Calculations on Y8CP3S4 (space group R-3m) with r2SCAN yield a CIELAB lightness L* of 54, a CIE 1976 a* coordinate of -7, a b* (CIELAB color) of -4 and a C*ab of 8. Calculations on tetragonal Bi₂CaLa₂ (space group P4/mbm) with r2SCAN+rVV10 yield a R at λ = 450 nm of 39 %, a R at λ = 550 nm of 38 %, a R at λ = 633 nm of 39 % and a R at λ = 650 nm of 39 %. With r2SCAN + spin-orbit coupling, we obtain for monoclinic BaCl₈Ga₂Zr (space group P2/m) an energy separation of the spin-split valence bands of 0.00 meV, a spin-splitting coefficient αVB of 0.00 eV Å, a conduction-band spin splitting of 0.00 meV and a spin-splitting strength α in the conduction band of 0.00 eV Å. With r2SCAN, we obtain for monoclinic B₂Mg₃O₈Pd (space group C2/m) a band gap pressure coefficient of 18.5 meV/GPa, a calculated V(dE_g/dV) of -2.79 eV and a K of 151 GPa.